At the PBEsol level, ordered Ga0.5In0.5N (Cmmm) shows a volume of 11 Å³/atom.